First-principles data

r²SCAN gives TaNbS (P4/nmm) (remark: metallic, and in good metals electrons carry most of the heat) a bulk/shear modulus ratio of 1.42, a compressional wave velocity of 4.14 km s⁻¹, a transverse sound velocity of 2.50 km s⁻¹, a mean sound speed of 2.76 km s⁻¹, a Debye temp. of 318 K and a κ$_{min}$ of 0.76 W/mK.

r2SCAN+rVV10 predicts that Sr$_2$GaSbSe$_5$ (Cmc2$_1$, no. 36) has a bulk/shear modulus ratio of 2.05, a compressional wave velocity of 3.78 km s⁻¹, a transverse sound velocity of 2.05 km s⁻¹, a mean sound speed of 2.29 km s⁻¹, a Debye temp. of 228 K and a κ$_{min}$ of 0.49 W/mK.

r²SCAN gives rubidium barium orthophosphate (RbBaPO$_4$) (Pnma, no. 62) a bulk/shear modulus ratio of 1.98, a compressional wave velocity of 4.62 km s⁻¹, a transverse sound velocity of 2.53 km s⁻¹, a mean sound speed of 2.82 km s⁻¹, a Debye temp. of 333 K and a κ$_{min}$ of 0.84 W/mK.

r²SCAN predicts that Sr$_3$AlN$_3$ (P2$_1$/c, no. 14) has a bulk/shear modulus ratio of 2.11, a compressional wave velocity of 5.51 km s⁻¹, a transverse sound velocity of 2.97 km s⁻¹, a mean sound speed of 3.32 km s⁻¹, a Debye temp. of 384 K and a κ$_{min}$ of 0.96 W/mK.

r²SCAN gives CaV$_2$Al$_{20}$ (Fd$\bar{3}$m, no. 227) (remark: metallic, and in good metals electrons carry most of the heat) a bulk/shear modulus ratio of 1.46, a compressional wave velocity of 7.83 km s⁻¹, a transverse sound velocity of 4.69 km s⁻¹, a mean sound speed of 5.19 km s⁻¹, a Debye temp. of 609 K and a κ$_{min}$ of 1.5 W/mK.

r²SCAN gives Sc$_2$Mn$_3$Al (C2, no. 5) (remark: metallic, and in good metals electrons carry most of the heat) a bulk/shear modulus ratio of 1.21, a compressional wave velocity of 5.81 km s⁻¹, a transverse sound velocity of 3.64 km s⁻¹, a mean sound speed of 4.01 km s⁻¹, a Debye temp. of 459 K and a κ$_{min}$ of 1.1 W/mK.

r2SCAN+rVV10 gives C$_2$H$_{10}$Cl$_2$N$_2$ (P2$_1$/c, no. 14) a bulk/shear modulus ratio of 2.52, a compressional wave velocity of 4.68 km s⁻¹, a transverse sound velocity of 2.39 km s⁻¹, a mean sound speed of 2.67 km s⁻¹, a Debye temp. of 381 K and a κ$_{min}$ of 1.2 W/mK.

r²SCAN predicts that SrAu4Ga8Si (P4mm) (remark: metallic, and in good metals electrons carry most of the heat) has a bulk/shear modulus ratio of 3.78, a compressional wave velocity of 3.56 km s⁻¹, a transverse sound velocity of 1.57 km s⁻¹, a mean sound speed of 1.77 km s⁻¹, a Debye temp. of 197 K and a κ$_{min}$ of 0.52 W/mK.